HCHO on Al/Cu-terminated θ-CuAl2(101) | RPBE//rev-vdW-DF2 (remark: the same calculation in rev-vdW-DF2 missed its lab check) | surface binding energy of the adsorbate, Eb (negative if bound) -0.92 eV | formation energy w.r.t. CH4(g) + H2O(g) + H2(g) 1.45 eV
IrCl3 on Si/Ir(111) at an Si precoverage of 7.8 atoms/nm², slab area 1.03 × 10⁻¹⁴ cm² per cell | rev-vdW-DF2 (remark: this method missed its lab check on clean surfaces; the surface itself rearranges; a pose with a barely broken bond is lower; an adsorbed state may be short-lived; it may split as it lands) | surface binding energy of the adsorbate, Eb (negative if bound) -5.00 eV
CO-precovered Ru(10-15) (8.9 CO per nm²) with adsorbed CH3, slab area 1.35 × 10⁻¹⁴ cm² per cell | optB88-vdW//rev-vdW-DF2 (remark: the same calculation in rev-vdW-DF2 missed its lab check on clean surfaces; the layer rearranges into a higher form than its reference, and a lower one may exist; the search may have missed a lower arrangement of the layer) | surface binding energy of the adsorbate, Eb (negative if bound) -1.81 eV | change in E_ads with respect to the pristine surface (positive = less strongly bound) 0.74 eV